Simulation summary

Q: What does LAK on r²SCAN geometries give for a Zn atom (bonded to 4 O; 3.96 Å from the defect) at an O vacancy holding two H (charge 0; as two H on metals; the missing O was bonded to 2 Ga and 1 Zn; nearest metals Ga at 1.8 Å, Zn at 2.0 Å, Zn at 2.5 Å, Zn at 2.6 Å and Zn at 3.5 Å) in amorphous gallium zinc oxide with an atomic Ga:Zn ratio of 1:2 (remark: such values missed their lab check; a learned potential made the glass; includes a lasting rearrangement of the glass)?
A: The ⁶⁷Zn NMR quadrupolar coupling parameter C_Q is 30.8 MHz.

Q: What does transition-state theory on optB88-vdW//r²SCAN+rVV10 give for ethanol adsorbed on amorphous Al2O3 surface with an OH density of 7.2 nm⁻² (lateral cell area: 1.11 nm²) (remark: not checked against measurements; one patch of a glass that a learned potential made; the slab has a lower form)?
A: The Arrhenius activation energy of molecular desorption at 250 °C is 1.05 eV, the base-10 logarithm of the rate constant for desorption of the intact molecule in s⁻¹ at 150 °C is 4.7, the base-10 logarithm of the rate constant for desorption of the intact molecule in s⁻¹ at 250 °C is 7.2, the base-10 logarithm of the rate constant for desorption of the intact molecule in s⁻¹ at 350 °C is 8.8 and the base-10 logarithm of the rate constant for desorption of the intact molecule in s⁻¹ at 450 °C is 9.9.